{"compound": "bare Cu(111) versus amorphous InGaZnO4 with 6.9 OH per nm²", "system": "initial uptake of (cyclopentadienyl)tris(dimethylamido)hafnium with no inhibitor, precursor at 10 Pa", "method": "transition-state theory on optB88-vdW//r2SCAN+rVV10 (no better than guessing on published processes)", "remark": "r2SCAN+rVV10 missed its lab check on sticking probabilities; first steps on ideal surfaces, not a film's selectivity; one patch of a glass that a learned potential made; the slab has a lower form; this approach missed its lab check on selectivity; uptake on Cu(111) may be too high; uptake on InGaZnO4 may be too high", "decadic logarithm of the uptake rate ratio r(Cu(111))/r(InGaZnO4) at 150 °C": -0.1, "decadic logarithm of the uptake rate ratio r(Cu(111))/r(InGaZnO4) at 250 °C": -0.8, "decadic logarithm of the uptake rate ratio r(Cu(111))/r(InGaZnO4) at 350 °C": -1.6}